Calculations on AlTaO4 (space group Pbcn) (element: Cu) with r²SCAN yield a mean binding energy of copper atoms in the host's interstices of -3.33 eV and a volume increase of the Cu-filled structure relative to the unfilled host of 23.4 %.
Calculations on V2SiO5 (space group I41/amd) (element: Cu) with HSE06 yield a mean binding energy of copper atoms in the host's interstices of -2.39 eV, a volume increase of the Cu-filled structure relative to the unfilled host of 9.7 % and a theoretical E_g after Cu filling of 0.27 eV.